Within one-shot HSE06 on r2SCAN+rVV10 orbitals and geometries, a free-standing (101) film of 8 cation layers cut from monoclinic (P21/c) HfO2 (with 2 H2O taken up on each face per 41 Å² cell) (remark: not checked against measurements; sensitive to the arrangement of H; the k-mesh can miss a band edge) is found to have an E_vac − E_VBM averaged over both surfaces of 7.88 eV, an EA (average of both surfaces) of 1.77 eV and a calculated E_gap (counting any surface states) of 6.11 eV.